Relaxed structures from a DFT study of the etch step (*O)(*Si)(*SiF)SiF + F2(g) → (*O)(*Si)SiF2 + *SiF2 (F2 breaking the Si-Si dimer bond; O inserted in one of its back bonds) on Si(100)-(2×1), with one F on each dimer atom

They can include metastable forms, forms that only their symmetry keeps from distorting, and reference structures, such as a clean host or a free molecule. Many lattices were held, and may come from another functional. Learned potentials proposed many of the starting structures, and made any amorphous part.

A slab (10 F, 16 H, 1 O and 56 Si atoms), relaxed in r2SCAN+rVV10 with the first 32 atoms held:
83
Lattice="10.8715 0 0 0 10.8715 0 0 0 25" pbc="T T F"
H 0.806 0.806 6.004
H 6.24 0.804 6
H 1.912 1.912 6.004
H 7.35 1.914 6
H 3.523 3.523 6.004
H 8.957 3.522 6
H 4.63 4.63 6.004
H 10.068 4.632 6
H 0.804 6.24 6
H 6.241 6.241 6.004
H 1.914 7.35 6
H 7.348 7.348 6.004
H 3.522 8.957 6
H 8.959 8.959 6.004
H 4.632 10.068 6
H 10.066 10.066 6.004
Si 0 0 6.927
Si 5.436 0 6.927
Si 2.718 2.718 6.927
Si 8.154 2.718 6.927
Si 0 5.436 6.927
Si 5.436 5.436 6.927
Si 2.718 8.154 6.927
Si 8.154 8.154 6.927
Si 4.077 1.359 8.286
Si 9.513 1.359 8.286
Si 1.359 4.077 8.286
Si 6.795 4.077 8.286
Si 4.077 6.795 8.286
Si 9.513 6.795 8.286
Si 1.359 9.513 8.286
Si 6.795 9.513 8.286
Si 8.134 0.019 9.643
Si 5.453 2.702 9.639
Si 10.861 2.734 9.64
Si 8.166 5.42 9.647
Si 2.697 5.456 9.643
Si 0.025 8.127 9.643
Si 5.423 8.158 9.64
Si 2.728 10.869 9.634
Si 4.069 4.073 10.931
Si 9.513 9.503 10.922
Si 1.362 1.369 10.951
Si 6.775 6.773 10.962
Si 4.075 9.52 11.018
Si 6.791 1.369 11.061
Si 9.529 4.082 11.051
Si 1.366 6.79 11.079
Si 2.725 2.742 12.286
Si 5.403 5.398 12.302
Si 8.154 8.147 12.255
Si 10.869 10.863 12.254
Si 8.167 2.737 12.433
Si 2.726 8.195 12.425
Si 5.418 10.859 12.419
Si 0.003 5.425 12.475
Si 9.525 1.275 13.696
Si 3.989 1.363 13.704
Si 6.772 4.139 13.734
Si 9.46 6.85 13.731
Si 4.206 6.864 13.685
Si 6.87 9.497 13.693
Si 1.287 9.551 13.726
Si 1.323 3.924 13.761
Si 2.187 0.465 14.945
Si 0.422 2.12 14.937
Si 7.66 5.961 14.948
Si 6.002 7.727 14.911
Si 10.336 8.672 14.926
Si 8.646 10.37 14.911
Si 5.472 2.638 14.985
O 2.195 4.622 14.98
Si 2.942 5.981 15.405
F 6.506 1.606 15.638
F 1.831 7.07 15.737
F 4.728 3.352 16.191
F 2.611 0.08 16.441
F 0.04 2.544 16.435
F 5.553 8.125 16.397
F 8.036 5.567 16.454
F 10.582 8.387 16.48
F 8.343 10.68 16.451
F 3.743 5.766 16.74

A slab (8 F, 16 H, 1 O and 56 Si atoms), relaxed in r2SCAN+rVV10 with the first 32 atoms held:
81
Lattice="10.8715 0 0 0 10.8715 0 0 0 27.5" pbc="T T F"
H 0.806 0.806 6.004
H 6.24 0.804 6
H 1.912 1.912 6.004
H 7.35 1.914 6
H 3.523 3.523 6.004
H 8.957 3.522 6
H 4.63 4.63 6.004
H 10.068 4.632 6
H 0.804 6.24 6
H 6.241 6.241 6.004
H 1.914 7.35 6
H 7.348 7.348 6.004
H 3.522 8.957 6
H 8.959 8.959 6.004
H 4.632 10.068 6
H 10.066 10.066 6.004
Si 0 0 6.927
Si 5.436 0 6.927
Si 2.718 2.718 6.927
Si 8.154 2.718 6.927
Si 0 5.436 6.927
Si 5.436 5.436 6.927
Si 2.718 8.154 6.927
Si 8.154 8.154 6.927
Si 4.077 1.359 8.286
Si 9.513 1.359 8.286
Si 1.359 4.077 8.286
Si 6.795 4.077 8.286
Si 4.077 6.795 8.286
Si 9.513 6.795 8.286
Si 1.359 9.513 8.286
Si 6.795 9.513 8.286
Si 8.131 0.02 9.641
Si 5.448 2.702 9.642
Si 10.859 2.732 9.638
Si 8.17 5.417 9.629
Si 2.702 5.453 9.641
Si 0.027 8.125 9.639
Si 5.414 8.177 9.644
Si 2.735 10.858 9.651
Si 1.37 1.379 10.95
Si 4.08 4.086 10.938
Si 6.802 6.797 10.918
Si 9.521 9.51 10.911
Si 9.501 4.065 11.037
Si 6.778 1.355 11.061
Si 1.363 6.781 11.071
Si 4.071 9.511 11.078
Si 5.462 5.433 12.249
Si 8.156 8.164 12.241
Si 0.013 10.855 12.241
Si 2.71 2.767 12.294
Si 8.154 2.706 12.432
Si 10.838 5.425 12.429
Si 5.414 0.017 12.473
Si 2.724 8.134 12.471
Si 9.518 1.237 13.68
Si 1.245 3.944 13.738
Si 6.777 4.131 13.71
Si 4.212 6.766 13.716
Si 9.461 6.857 13.702
Si 6.854 9.469 13.705
Si 1.312 9.56 13.723
Si 4.005 1.451 13.754
Si 2.193 0.498 14.936
Si 0.395 2.116 14.917
Si 7.678 5.942 14.915
Si 5.994 7.675 14.912
Si 10.373 8.649 14.917
Si 8.643 10.338 14.916
Si 5.034 3.194 14.976
O 1.999 4.76 14.967
Si 3.572 5.095 15.229
F 2.58 0.113 16.443
F 0.012 2.539 16.415
F 5.535 2.677 16.41
F 8.07 5.545 16.417
F 5.589 8.07 16.411
F 10.761 8.253 16.42
F 8.268 10.757 16.417
F 3.711 5.592 16.732

A slab (10 F, 16 H, 1 O and 56 Si atoms), relaxed in r2SCAN+rVV10 with the first 32 atoms held:
83
Lattice="10.8715 0 0 0 10.8715 0 0 0 22.5" pbc="T T F"
H 0.806 0.806 6.004
H 6.24 0.804 6
H 1.912 1.912 6.004
H 7.35 1.914 6
H 3.523 3.523 6.004
H 8.957 3.522 6
H 4.63 4.63 6.004
H 10.068 4.632 6
H 0.804 6.24 6
H 6.241 6.241 6.004
H 1.914 7.35 6
H 7.348 7.348 6.004
H 3.522 8.957 6
H 8.959 8.959 6.004
H 4.632 10.068 6
H 10.066 10.066 6.004
Si 0 0 6.927
Si 5.436 0 6.927
Si 2.718 2.718 6.927
Si 8.154 2.718 6.927
Si 0 5.436 6.927
Si 5.436 5.436 6.927
Si 2.718 8.154 6.927
Si 8.154 8.154 6.927
Si 4.077 1.359 8.286
Si 9.513 1.359 8.286
Si 1.359 4.077 8.286
Si 6.795 4.077 8.286
Si 4.077 6.795 8.286
Si 9.513 6.795 8.286
Si 1.359 9.513 8.286
Si 6.795 9.513 8.286
Si 8.135 0.018 9.643
Si 5.453 2.701 9.637
Si 10.862 2.734 9.64
Si 8.166 5.42 9.647
Si 2.697 5.456 9.643
Si 0.025 8.126 9.643
Si 5.424 8.157 9.639
Si 2.728 10.87 9.633
Si 4.07 4.072 10.928
Si 9.513 9.502 10.922
Si 1.363 1.37 10.952
Si 9.527 4.08 11.049
Si 6.776 6.772 10.962
Si 4.074 9.519 11.015
Si 6.791 1.368 11.059
Si 1.365 6.789 11.078
Si 2.728 2.744 12.287
Si 5.406 5.395 12.299
Si 8.155 8.146 12.256
Si 10.87 10.861 12.251
Si 8.165 2.735 12.432
Si 2.726 8.194 12.421
Si 5.418 10.858 12.415
Si 0.001 5.423 12.472
Si 9.527 1.274 13.691
Si 3.991 1.361 13.701
Si 6.77 4.136 13.735
Si 9.46 6.847 13.731
Si 4.209 6.864 13.676
Si 1.288 9.549 13.724
Si 6.871 9.498 13.691
Si 1.323 3.929 13.76
Si 2.188 0.464 14.939
Si 0.425 2.122 14.931
Si 7.659 5.959 14.946
Si 6.002 7.726 14.907
Si 10.338 8.669 14.924
Si 8.649 10.369 14.907
Si 5.474 2.632 14.988
O 2.18 4.639 14.982
Si 2.951 5.988 15.4
F 6.511 1.6 15.636
F 1.86 7.091 15.75
F 4.727 3.335 16.198
F 2.616 0.079 16.433
F 0.037 2.546 16.426
F 5.55 8.128 16.392
F 8.346 10.68 16.446
F 8.037 5.563 16.451
F 10.584 8.383 16.479
F 3.767 5.755 16.723
